DFT results

[DD-RSH-CAM] polar orthorhombic zirconium(IV) oxide, silver incorporated on the zirconium sublattice: q_max (stable charge states) = 1 e, lowest stable defect charge state = -3 e
[HSE06] 2H-WS2 in P63/mmc, Cd on W's site: q_max (stable charge states) = 0.00 e, lowest stable defect charge state = -2 e
[r2SCAN with HSE06 band edges] monoclinic HfO2 in P21/c, Rh on Hf's site (remark: a lower state may be missing; a charge may not be stable; the carriers may be the host's own; a further charge may be stable): q_max (stable charge states) = 3 e
[HSE06] wurtzite CdSe in P63mc, N on Se's site (remark: a charge may not be stable; a lower state may be missing; a further charge may be stable; not checked against measurements): q_max (stable charge states) = 2 e